Simulation summary

Compound	Space group	Functional	Remark	Result
ScNiZn4 intermetallic	Pmma	r²SCAN	-	electron occupation of the 3d subshell per scandium atom 2.2; scandium 3d band centre (filled states only, Fermi level at zero) -1.77 eV; electron occupation of the 3d subshell per nickel atom 9.0; nickel 3d band centre (filled states only, Fermi level at zero) -2.07 eV; electron occupation of the 3d subshell per zinc atom 10; zinc 3d band centre (filled states only, Fermi level at zero) -7.43 eV
Ba2IrGaN	P4/mmm	r2SCAN+rVV10	-	Ba 5d projected DOS at the Fermi level (states/eV per Ba atom) 0.31; Ir 5d projected DOS at the Fermi level (states/eV per Ir atom) 0.44; Ga 4s projected DOS at the Fermi level (states/eV per Ga atom) 0.051; Ga 4p projected DOS at the Fermi level (states/eV per Ga atom) 0.79; N 2p projected DOS at the Fermi level (states/eV per N atom) 0.19
Cs2PoF6	P-3m1	r²SCAN	-	B/G 2.04; compressional wave velocity 2.71 km s⁻¹; shear wave velocity 1.48 km s⁻¹; average sound speed v_avg 1.65 km s⁻¹; Debye temperature θ_D 179 K; minimum lattice thermal conductivity 0.42 W/mK
Li3Tl3VCl8	R-3m	HSE	-	theoretical bandgap 1.66 eV
Mn2P5O16	P2/c	r2SCAN+U	-	m(Mn) 3.03 μ_B
Ti3Nb2Ge3 (titanium niobium germanide)	P63/mcm	r²SCAN	-	shortest Ti–Ge bond length 2.57 Å; shortest Nb–Nb bond length 2.65 Å
CdGaIO6	P-31c	r²SCAN	-	formation energy per atom -1.08 eV per atom
Sc5Ir6Ga	Immm	r²SCAN	-	real relative permittivity (n² − k²) at 633 nm -5.7; imaginary permittivity ε″ at 633 nm 16
Y4SnGeN2	P-6m2	r²SCAN	-	principal component of the electric field gradient at the tin site -35.0 ×10²¹ V/m²; asymmetry parameter η of the Sn EFG tensor 0.00; principal component of the electric field gradient at the germanium site -23.7 ×10²¹ V/m²; asymmetry parameter η of the Ge EFG tensor 0.00; Ge quadrupolar coupling constant C_Q (absolute value) 113 MHz; highest-frequency Ge NQR line 18.8 MHz
Hf4Ni3Al16 intermetallic	P4/mmm	r²SCAN	-	bulk resistivity times mean free path along the axis where the product is largest 24.2 ×10⁻¹⁶ Ω m²
Na2Th(PO4)2	C2/c	r2SCAN with spin–orbit coupling	-	r2SCAN-calculated gap including spin-orbit effects 5.51 eV
Pu2Ni4GaSi3 (plutonium nickel gallium silicide)	P-4m2	r²SCAN	-	unscreened plasma frequency 2.31 eV; RMS Fermi velocity 1.84 ×10⁵ m/s; ρλ 19.0 ×10⁻¹⁶ Ω m²; ω_p,min 1.21 eV; largest principal plasma frequency 2.70 eV; electrical resistivity times electron mean free path (ρ·λ) for transport along the best axis 14.5 ×10⁻¹⁶ Ω m²
Na2MgHfS4	P2/m	r²SCAN	-	electron occupation of the 5d subshell per hafnium atom 2.5; electron occupation of the 3p subshell per sulfur atom 5.1; S 3p-band center vs. VBM (occupied states) -2.00 eV
C13H12Cl3N3Zn	P-1	r2SCAN+rVV10 shifted to the HSE06 gap	-	static index of refraction (electronic only) 1.99; optical permittivity ε_opt 3.95; index of refraction n for 589 nm light 2.24; Δn(λ → ∞) 0.807; Δn at 589 nm 1.298; absorption threshold for vertical transitions at α = 1 μm⁻¹ 2.47 eV
CrBe2 intermetallic	P63/mmc	r²SCAN	-	ΔE to next VB (same spin) 0.86 eV
MnNb4Te8	P63/mmc	r2SCAN+rVV10	-	formation energy per atom -0.57 eV per atom
C17H11MnN5S2	C2/c	r2SCAN+rVV10	-	μ_0M_s 0.14 T
Mn2ZrF8·6H2O	C2/c	r2SCAN+U+rVV10	-	shortest O–H bond length 0.98 Å; shortest H–F bond length 1.63 Å; shortest Zr–F bond length 2.09 Å; shortest Mn–O bond length 2.11 Å
C20H20F6PS12	P1	r2SCAN+rVV10	-	avg. Bader charge (C) -0.18 e; avg. Bader charge (H) 0.07 e; avg. Bader charge (P) 3.99 e; avg. Bader charge (S) 0.26 e; avg. Bader charge (F) -0.83 e
V4FeRu3	Pmmm	r²SCAN	metallic, and in good metals electrons carry most of the heat	B/G 2.58; compressional wave velocity 6.22 km s⁻¹; shear wave velocity 3.14 km s⁻¹; average sound speed v_avg 3.52 km s⁻¹; Debye temperature θ_D 444 K; minimum lattice thermal conductivity 1.2 W/mK
LaNi2Cu4	I4/mmm	r²SCAN	-	principal component of the electric field gradient at the lanthanum site -3.36 ×10²¹ V/m²; asymmetry parameter η of the La EFG tensor 0.00; La quadrupolar coupling constant C_Q (absolute value) 16.7 MHz; highest-frequency La NQR line 3.59 MHz; principal component of the electric field gradient at the nickel site -0.69 ×10²¹ V/m²; asymmetry parameter η of the Ni EFG tensor 0.00
MnAu2Zn6 intermetallic	C2/m	r²SCAN	-	largest sphere-integrated spin magnetic moment 3.97 μ_B
Ba2Pd6PtSi (barium palladium platinum silicide)	C2/m	r²SCAN	-	bulk resistivity times mean free path along the axis where the product is largest 51.0 ×10⁻¹⁶ Ω m²
Ta2Ru5Si (tantalum ruthenium silicide)	Pbam	r²SCAN	-	reflectance at a wavelength of 450 nm 57 %; reflectance at a wavelength of 550 nm 52 %; reflectance at a wavelength of 633 nm 50 %; reflectance at a wavelength of 650 nm 50 %
Cs2Cu3InF12	C2/m	r²SCAN	-	net magnetization 0.00 μ_B/atom
CaMg2In9 intermetallic	P4/mmm	r²SCAN	-	formation energy per atom -0.18 eV per atom
Ti4Zn2In3 intermetallic	C2/m	r²SCAN	-	bulk resistivity times mean free path along the axis where the product is largest 65.7 ×10⁻¹⁶ Ω m²
Sr3Ag3Zn2	Cmcm	r²SCAN	-	shortest Ag–Zn bond length 2.69 Å; shortest Sr–Ag bond length 3.25 Å
Y4Ni3Ge12 (yttrium nickel germanide)	Pmm2	r²SCAN	-	avg. Bader charge (Y) 1.67 e; avg. Bader charge (Ni) -0.57 e; avg. Bader charge (Ge) -0.41 e
Nb3Te2Se4	P3m1	r2SCAN+rVV10	-	magnitude of the spin contribution to the niobium magnetic moment in the presence of SOC 0.49 μ_B
Ba2Pt3AgGa4 intermetallic	P-4m2	r²SCAN	-	unscreened plasma frequency 3.89 eV; RMS Fermi velocity 4.77 ×10⁵ m/s; ρλ 16.3 ×10⁻¹⁶ Ω m²; ω_p,min 2.53 eV; largest principal plasma frequency 4.41 eV; electrical resistivity times electron mean free path (ρ·λ) for transport along the best axis 12.5 ×10⁻¹⁶ Ω m²
WTeSe3Br	P-1	r2SCAN+rVV10	-	average QTAIM atomic volume of W 14.0 Å3; average QTAIM atomic volume of Te 30.3 Å3; average QTAIM atomic volume of Se 27.6 Å3; average QTAIM atomic volume of Br 34.1 Å3